Calculations on W₁ on 3% biaxially strained (tensile) graphene with GGA-PBEsol (remark: the same calculation in r2SCAN+rVV10 missed its lab check on metal adatoms; functionals disagree on its spin) yield an energy change on adsorbing an isolated atom on the surface (negative if bound) of -1.525 eV.

Calculations on Si–Ge bond oxidation by aqueous H2O2/HF in the SiH(GeH3)(OH)-GeH3 cluster model of SiGe (nonconcerted oxidation, 3 additional explicit H₂O, 1 M preformed etchant complex) with LC-ωPBE-D3(BJ)/SMD//B3LYP-D4 (remark: this method missed its lab check; the change with temperature is unreliable; ωB97M-V's barriers for Ge and SiGe are far above those from measured etch rates) yield a log₁₀(k_TST/s⁻¹) per bond (80 °C, [preassociated etchant] = 1 M) of -4.2.

With HSE06 hybrid DFT, we obtain for Ge on La's site next to interstitial H in hexagonal La2O3 (space group P-3m1) (charge +1, spin 1/2, about Cs symmetry, nucleus: Ge with 4 O at 1.86 to 1.93 Å, part of the defect and with the most spin) (remark: this charge is never the stable one; the isotropic part lacks core polarization) an isotropic hyperfine coupling A_iso of the ⁷³Ge nucleus of -582 MHz and an anisotropic ⁷³Ge hyperfine coupling constant b (A∥ = a + 2b) of -12.5 MHz.

Calculations on the band of the rock of CH3 bonded to N (the 2nd highest in wavenumber of 3 such; one mode per cell) at the reacting site after the step SiMe2(NMe2)2 → SiMe2(NMe2)* + NMe2* on bare monoclinic HfO2(-111) (1.3 nm² cell) with GGA-PBEsol (remark: such values missed their lab check in r2SCAN+rVV10; the product may have lower forms) yield a harmonic wavenumber of 1127 cm-1.

With B3LYP-D4/C-PCM with no outer waters, we obtain for aqueous [TaO(H2SiO4)(OH)3(H2O)]²⁻ (distorted octahedral, singlet, ligand bound by 1 O, protonated at O ×2; ligand, in any protonation state: silicate) an internuclear distance between the most positively charged H and the O bonded to it of 0.968 Å, a zero-point vibrational energy (ZPVE) of 267.1 kJ/mol and a CN_Ta of 6.

With HSE06 on r²SCAN geometries, we obtain for an In atom (bonded to 5 O; to 4 O without the defect; 3.43 Å from the defect) at interstitial H (charge +1; as a hydroxyl; nearest metals In at 2.6 Å, In at 2.7 Å, In at 2.8 Å, In at 2.9 Å and In at 3.0 Å) in non-crystalline In-Zn oxide of metal composition In:Zn = 5:1 (remark: such values missed their lab check, which had only other elements; a learned potential made the glass) a ¹¹⁵In quadrupolar coupling constant C_Q of 322 MHz.

With transition-state theory with Eckart tunneling on r²SCAN-D4//ωB97X-D3(BJ), we obtain for the gas-phase oxidative addition of CH3CH2I to Ir(Me-amd)(CO)2, giving Ir(Me-amd)(C2H5)I(CO)2 (Me-amd: N,N'-dimethylacetamidinate) (remark: the same calculation in ωB97M-V missed its lab check on rates; may be far slower at low pressure; backside and radical paths weren't searched) a log10 of the high-pressure-limit rate constant (cm³ molecule⁻¹ s⁻¹) at 100 °C of -35.2, a log10 of the high-pressure-limit rate constant (cm³ molecule⁻¹ s⁻¹) at 200 °C of -31.1, a log10 of the high-pressure-limit rate constant (cm³ molecule⁻¹ s⁻¹) at 300 °C of -28.3 and a log10 of the high-pressure-limit rate constant (cm³ molecule⁻¹ s⁻¹) at 400 °C of -26.4.

Calculations on OH⁻-mediated Ge–O bond scission in the GeO2 model cluster Ge(OGeH3)2(OH)-OGeH3 in water (1 M etchant, 3 more waters treated explicitly, associative channel) with LC-ωPBE-D3(BJ)/SMD//B3LYP-D4 (remark: this method missed its lab check) yield a Gibbs free energy barrier at 25 °C (largest rise from the reactants or any preceding minimum) of 46.1 kJ/mol and a log10(k_Eyring/s⁻¹) per bond at 25 °C with 1 mol/L etchant of 4.7.

Calculations on RuSi (space group Pm-3m) (in hydrostatic tension) with r2SCAN meta-GGA (remark: not checked against measurements; approximate; only a few wavevectors were tested) yield an ideal strength (true stress, limited by phonon instability) of 31.7 GPa and a critical mean linear strain (engineering, first instability) of 5.9 %.

Calculations on the reaction S-S + HBr → S-Br + H-S of one molecule with one S-S bond in a-GeS2 (at one 2.06 Å bond picked as typical, with the attacked S bonded to 1 S and 1 Ge, and the leaving S to 1 S and 1 Ge at an angle of 102° to the bond, before the molecule comes) with r²SCAN+rVV10 (remark: a learned potential made the glass) yield a q_Bader(attacked S) of -0.32 e and a partial charge (Bader) on the leaving S of -0.32 e.

Calculations on the C-Ge pair (C_O–Ge_Zr) in monoclinic ZrO2 (charge +4, at a 3-fold site of O, C1 symmetry, local vibrational mode: the highest of 3, mainly a stretch of O-C) with PBEsol at r²SCAN's lattice (remark: its lab check passed, but had no case like this) yield a harmonic wavenumber of 1508 cm-1.

With rev-vdW-DF2, we obtain for the reaction CH3OH* → CH2OH* + H* on Ru(10-15) precovered with 1.2 DMPD per nm² (1.69 nm² cell, dmpd: 2,4-dimethylpentadienyl) (remark: not checked against measurements) a ΔE_rxn (species adsorbed separately) of -0.34 eV.

Calculations on InSb (space group F-43m, no. 216) (shear plane (111), shear direction [1-10], remaining stresses zero) with r2SCAN meta-GGA yield a separation of the indium–antimony neighbours most extended by the load when sheared to 0% strain of 2.840 Å, a separation of the indium–antimony neighbours most extended by the load when sheared to 1.4% strain of 2.840 Å, a separation of the indium–antimony neighbours most extended by the load when sheared to 3.5% strain of 2.841 Å, a separation of the indium–antimony neighbours most extended by the load when sheared to 7% strain of 2.845 Å, a separation of the indium–antimony neighbours most extended by the load when sheared to 10.5% strain of 2.851 Å and a separation of the indium–antimony neighbours most extended by the load when sheared to 14% strain of 2.859 Å.

With TASK on r²SCAN geometries, we obtain for β-Ga2O3 (C2/m) with substitutional Re_Ga at a concentration of 3.2×10²¹ cm⁻³ (8.33% of Ga sites) (neutral dopants periodically arranged on sites with 6-fold oxygen coordination, undoped lattice constants from r2SCAN, SOC omitted) (remark: not checked against measurements; the conduction band edge is ill-defined) a ΔE on doping of the lowest split CBM level (minority spin) of -0.080 eV, a minority-spin CB edge spectral weight in the lowest split component of 26 %, an energy shift on doping of the second-lowest component of the split conduction band minimum in the minority-spin channel of 0.289 eV and a spectral weight of the second-lowest minority-spin level derived from the conduction-band edge of 70 %.

With r²SCAN ΔSCF on r²SCAN+rVV10 geometries, we obtain for a surface O atom (bonded to 3 Al, and to N of the adsorbate; 0.2 Å below the adsorbate-free surface's top heavy atom) beside intact adsorbed NH on pristine (0001) facet of α-phase Al2O3 (adsorbed at an areal density of 0.73/nm²) an O 1s binding energy (referenced to the vacuum level of the adsorbate-free surface, calibrated to one measured line) of 537.21 eV, an oxygen 1s core-electron binding energy shift (ΔCEBE) from the same level in the substrate of 1.87 eV, an initial-state O 1s chemical shift referenced to the substrate signal of 1.70 eV and a final-state term of ΔE_B(O 1s) relative to the substrate peak of 0.17 eV.

Calculations on a C atom (in C9H17N2Zr; bonded to H, 2 C and Zr; one of 5 alike) of the adsorbed product of the step O-H* + ZrCp(NMe2)3 → O-Zr(C5H5)(NMe2)2* + HNMe2 on OH-covered β-Ga2O3(010) (terminal hydroxyl density 5.8 nm⁻², bridging hydroxyl density 5.8 nm⁻²) (adsorbed at an areal density of 0.73/nm²) with HSE06 ΔSCF on r²SCAN+rVV10 geometries (remark: not checked against measurements; the product may have lower forms) yield a core-level C 1s binding-energy shift relative to C bonded to H, 2 C and Zr in gaseous ZrCp(NMe2)3 of -0.27 eV.

Calculations on an ordered monolayer of the alkyne C20H38 (R-C≡CH → RCC* + ½ H2, R = octadecyl) on clean nickel (111) surface (5.5 molecules/nm², 2 per cell) with BEEF-vdW on rev-vdW-DF2 geometries (remark: this kind of calculation missed its lab check; such changes were mostly too negative) yield a work-function modification Δϕ due to the coating of -1.32 eV.

Calculations on an O atom (bonded to 4 Zn; 3.01 Å from the defect) at interstitial H (charge -1; as a hydroxyl; nearest metals Zn at 2.3 Å, Zn at 2.5 Å, Zn at 2.5 Å, Zn at 2.5 Å and In at 2.8 Å) in non-crystalline In-Zn oxide of metal composition In:Zn = 1:5 with HSE06 on r²SCAN geometries (remark: such values missed their lab check; a learned potential made the glass; it may ionize in a larger cell; metals trap two of the electrons, and in HSE06 such forms are almost never as stable as charge +1; includes a lasting rearrangement of the glass) yield a NQCC C_Q for ¹⁷O of 2.90 MHz.

Calculations on a Ga atom (bonded to 3 C, and to As of the surface) of intact adsorbed GaEt3 on bare GaAs(110) (coverage 0.74 per nm²) with r²SCAN ΔSCF on r²SCAN+rVV10 geometries (remark: not checked against measurements; at best metastable, as a reacted form is lower) yield a Ga 2p3/2 chemical shift relative to Ga bonded to 3 C in gaseous triethylgallium of -1.91 eV, an initial-state part of the Ga 2p3/2 shift (relative to Ga bonded to 3 C in gaseous GaEt3) of 0.11 eV and a final-state (screening) part of the Ga 2p3/2 shift (relative to Ga bonded to 3 C in gaseous GaEt3) of -2.02 eV.

With r²SCAN ΔSCF on r²SCAN+rVV10 geometries, we obtain for a surface Co atom (bonded to 9 Co, and to Cl of the adsorbate; 0.1 Å above the adsorbate-free surface's top heavy atom; one of 2 alike) beside the adsorbed product of the step BCl3 → BCl2* + Cl* on bare Co(0001) surface (adsorbed at an areal density of 1.19/nm²) (remark: its lab check passed, but had no case like this; its calibration, in a metal, may not carry over; the product may have lower forms; about the mean of a spin-split line) an E_B(Co 2p3/2) (E_F = 0, calibrated to one experimental line) of 778.30 eV.

Calculations on an In atom (neighbours O at 2.00, 2.04, 2.08 and 2.12 Å; nearest metal Zn at 2.93 Å; 2.39 Å from the defect) at an O vacancy (charge +2; the missing O was bonded to 3 In and 1 Ga; nearest metals In at 2.4 Å, In at 2.4 Å, In at 2.5 Å, Ga at 2.6 Å and Ga at 2.6 Å) in amorphous InGaZnO_x (In/Ga/Zn molar ratio 2/3/1) with LAK ΔSCF on r²SCAN geometries (remark: not checked against measurements; a learned potential made the glass; includes a lasting rearrangement of the glass; without the cell's charged background, about 0.2 eV higher per unit of positive charge) yield an In 3d XPS binding energy shift vs. the mean over In atoms in the defect-free film of 0.27 eV.

With ωB97X-D3(BJ), we obtain for the formation of AlH(CH2)(CH3) and HF from AlH(CH3)2 and a free F atom via gas-phase abstraction an entropy change from separated reactants to the transition state on the doublet potential energy surface at 298 K and 1 bar of -128.1 J/(mol K) and a ZPVE term in the enthalpy barrier for the doublet channel with respect to infinitely separated reactants of -3.6 kJ/mol.

With LAK on r²SCAN geometries, we obtain for a Zn atom (neighbours O at 1.88, 1.93 and 2.01 Å; nearest metal In at 2.66 Å; 1.86 Å from the defect) at an O vacancy holding one H (charge 0; as H on metal; the missing O was bonded to 2 In and 1 Zn; nearest metals Zn at 1.9 Å, In at 1.9 Å, In at 2.9 Å, In at 2.9 Å and Ga at 3.2 Å) in amorphous InGaZnO_x (In/Ga/Zn molar ratio 4/2/3) (remark: not checked against measurements; a learned potential made the glass; the isotropic part lacks core polarization; this form is never the stable one in HSE06) a Fermi contact term a_iso for ⁶⁷Zn of 182 MHz, a principal ⁶⁷Zn hyperfine coupling constant of smallest magnitude of 167 MHz, a principal ⁶⁷Zn HFCC (middle in magnitude) of 170 MHz and a ⁶⁷Zn HFC tensor principal value of greatest magnitude of 208 MHz.

With rev-vdW-DF2 + harmonic transition-state theory, we obtain for sulfur in-diffusion at Nb(110) (starting at the energetically preferred surface site and ending at the preferred site in the first 2.15 Å below the surface, 1.6 S atoms/nm²) (remark: not checked against measurements) a lg(k/s⁻¹) at 200 °C of -16.8, a lg(k/s⁻¹) at 300 °C of -11.7 and a lg(k/s⁻¹) at 400 °C of -8.1.